DFT-r2SCAN gives the (0001) hexagonal FeGe surface (P6/mmm) a work function φ of 5.05 eV.
DFT-r2SCAN gives the (11-28) LaSnZn surface (P63/mmc) a work function φ of 3.55 eV.